Computed values

Compound & Symmetry & Functional & net spin moment [μB per atom] \\
\hline
Na$_2$EuSiO$_4$ & I$\bar{4}$2m, tetragonal & r2SCAN & 0.88 \\
SrMgNiF6 & P-31c & r2SCAN+U & 0.22 \\
UCdBi2 & P4/mmm & r2SCAN+rVV10 & 0.00 \\
RbCuSbCl6 & P1 & r2SCAN+rVV10 & 0.00 \\
ZnCoP$_2$O$_7$ & P$\bar{1}$, triclinic & r2SCAN+U & 0.00 \\
iron hafnium bromide (FeHfBr$_6$) & C2/c, monoclinic & r2SCAN+U+rVV10 & 0.00 \\
calcium manganese iridium germanide (Ca$_2$MnIr$_3$Ge$_4$) & P$\bar{4}$m2, tetragonal & r2SCAN & 0.00 \\
intermetallic Sc$_8$MgIr$_2$ & C2/m, monoclinic & r2SCAN & 0.00 \\
NiRu4Ir7 & P-1 & r2SCAN & 0.00 \\
cesium strontium chromium oxide (CsSrCrO$_4$) & P2$_1$/m, monoclinic & r2SCAN+U & 0.14 \\
intermetallic Ca$_2$Y & Cmcm, orthorhombic & r2SCAN & 0.00 \\
LaAuSi & P-6m2 & r2SCAN & 0.00 \\